{"formula": "O6 Ta2 V1", "sg": "P42/mnm, tetragonal", "case": "tellurium atom occupying a tantalum lattice site, 12.5% Te", "xc": "r2SCAN+D3(BJ)-ATM", "remark": "not the ground state", "net spin moment of the cell [μB]": 11, "largest spin moment on one atom [μB]": 2.123}
{"formula": "B2 NiMn", "sg": "Pm-3m", "xc": "MS1", "density of states within about 0.4 eV of the Fermi level [states/eV per atom]": 0.468, "spin polarisation near the Fermi level [%]": -32.12, "largest spin moment on one atom [μB]": 3.829}